First-principles data

rutile TiO2 with 2 Y for Ti and 1 O vacancy in 8 formula units, lowest arrangement found, stress-free, space group Imm2, the ideal rutile cell's axes a ≤ b
functional: DFT (PBEsol)
remark: the same calculation in PBEsol on the r2SCAN+rVV10 structure missed its lab check
electronic dielectric constant along a: 5.31
high-frequency relative permittivity ε∞ in the b direction: 5.31
ε∞ along c: 5.90

perovskite PbTiO3, (001) film at +2% biaxial strain, space group Amm2, pseudocubic axes a ≤ b
functional: DFT-LDA
remark: the same calculation in PBEsol on the r2SCAN+rVV10 structure missed its lab check
electronic dielectric constant along a: 7.28
high-frequency relative permittivity ε∞ in the b direction: 7.28
ε∞ along c: 7.73

N-doped rutile TiO₂ with 1 N replacing O and 1 interstitial H per 8 formula units, energetically most favorable arrangement found, stress-free monoclinic cell (Cm), referred to ideal rutile axes with a ≤ b
functional: DFT (PBEsol)
remark: the same calculation in PBEsol on the r2SCAN+rVV10 structure missed its lab check; its symmetry isn't settled
electronic dielectric constant along a: 7.31
high-frequency relative permittivity ε∞ in the b direction: 7.41
ε∞ along c: 8.74

(111)-oriented SrTiO₃/BaTiO₃ perovskite superlattice, 3 and 1 cation planes in turn, stress-free, space group Cm, pseudocubic axes a ≤ b ≤ c
functional: DFT (PBEsol)
remark: the same calculation in PBEsol on the r2SCAN+rVV10 structure missed its lab check; its symmetry isn't settled
electronic dielectric constant along a: 6.19
high-frequency relative permittivity ε∞ in the b direction: 6.14
ε∞ along c: 6.11

rutile TiO2 with 2 Al for Ti and 1 O vacancy in 16 formula units, lowest arrangement found, (110) film strained 50% of the way to the lattice of MoO2, space group Cm, the ideal rutile cell's axes a ≤ b
functional: PBEsol on r2SCAN+rVV10 geometries
remark: this method missed its lab check; the rutile cell can't hold a distortion that may lower it; for one orientation of the dopants
electronic dielectric constant along a: 6.03
high-frequency relative permittivity ε∞ in the b direction: 6.03
ε∞ along c: 7.58

rutile TiO2 with 2 La for Ti and 1 W for Ti in 8 formula units, lowest arrangement found, stress-free, space group P1, the ideal rutile cell's axes a ≤ b
functional: DFT-LDA
remark: the same calculation in PBEsol on the r2SCAN+rVV10 structure missed its lab check; the rutile cell is partly reconstructed
electronic dielectric constant along a: 5.16
high-frequency relative permittivity ε∞ in the b direction: 5.04
ε∞ along c: 5.43

NaTaO₃ (perovskite), (001) epilayer, -1% equibiaxial strain, Pnma, pseudocubic axes chosen so that a ≤ b
functional: PBEsol on r2SCAN+rVV10 geometries
remark: this method missed its lab check
electronic dielectric constant along a: 5.28
high-frequency relative permittivity ε∞ in the b direction: 5.28
ε∞ along c: 5.29

SrTiO₃ (perovskite), (110) film clamped to the lattice of CaRuO3, space group Imma, pseudocubic axes a ≤ b
functional: DFT-LDA
remark: the same calculation in PBEsol on the r2SCAN+rVV10 structure missed its lab check
electronic dielectric constant along a: 6.38
high-frequency relative permittivity ε∞ in the b direction: 6.38
ε∞ along c: 6.34

anatase cell of 12 TiO₂ units with 2 Zn and 4 Ta occupying Ti positions, most stable ordering identified (P1̄), optimized at zero stress, undistorted anatase axes labeled so that a ≤ b
functional: PBEsol on r2SCAN+rVV10 geometries
remark: this method missed its lab check
electronic dielectric constant along a: 5.90
high-frequency relative permittivity ε∞ in the b direction: 5.91
ε∞ along c: 5.39

anatase cell of 12 TiO₂ units with 4 Mg and 8 Ta occupying Ti positions, most stable ordering identified (P1̄), optimized at zero stress, undistorted anatase axes labeled so that a ≤ b
functional: DFT (PBEsol)
remark: the same calculation in PBEsol on the r2SCAN+rVV10 structure missed its lab check
electronic dielectric constant along a: 4.37
high-frequency relative permittivity ε∞ in the b direction: 4.56
ε∞ along c: 4.16

anatase-structured TiO₂, C2/c phase under +3% (112) epitaxial strain, crystallographic axes of ideal anatase chosen so that a ≤ b
functional: PBEsol on r2SCAN+rVV10 geometries
remark: this method missed its lab check
electronic dielectric constant along a: 6.89
high-frequency relative permittivity ε∞ in the b direction: 6.89
ε∞ along c: 6.40

rs-MgO (16-f.u. supercell, 4 Mg replaced with Be), single SQS, (001) film under +1% biaxial strain, space group P1, pseudocubic axes a ≤ b
functional: DFT-LDA
remark: the same calculation in PBEsol on the r2SCAN+rVV10 structure missed its lab check
electronic dielectric constant along a: 3.15
high-frequency relative permittivity ε∞ in the b direction: 3.16
ε∞ along c: 3.13

CaTiO₃ (perovskite, 8 f.u. cell, 1 Zr in place of Ti), stress-free, space group P1, pseudocubic axes a ≤ b ≤ c
functional: PBEsol on r2SCAN+rVV10 geometries
remark: this method missed its lab check
electronic dielectric constant along a: 5.91
high-frequency relative permittivity ε∞ in the b direction: 5.92
ε∞ along c: 5.88

rutile TiO₂ codoped with 1 Dy_Ti and 1 Ta_Ti per 8 f.u., energetically most favorable arrangement found, stress-free monoclinic cell (Cm), referred to ideal rutile axes with a ≤ b
functional: DFT (PBEsol)
remark: the same calculation in PBEsol on the r2SCAN+rVV10 structure missed its lab check
electronic dielectric constant along a: 6.15
high-frequency relative permittivity ε∞ in the b direction: 6.15
ε∞ along c: 7.19

a (001) superlattice of rock-salt MgO and BeO, 3 and 1 cation planes in turn, stress-free, space group P21, pseudocubic axes a ≤ b
functional: PBEsol on r2SCAN+rVV10 geometries
remark: this method missed its lab check; functionals give different space groups
electronic dielectric constant along a: 3.14
high-frequency relative permittivity ε∞ in the b direction: 3.16
ε∞ along c: 3.24

SrTiO₃ (perovskite, 4 f.u. cell, 1 Hf in place of Ti), coherent epitaxial (001) film on SrMoO₃ substrate, space group P1, axes apc ≤ bpc
functional: PBEsol on r2SCAN+rVV10 geometries
remark: this method missed its lab check; for one orientation of the dopants
electronic dielectric constant along a: 5.50
high-frequency relative permittivity ε∞ in the b direction: 5.50
ε∞ along c: 5.49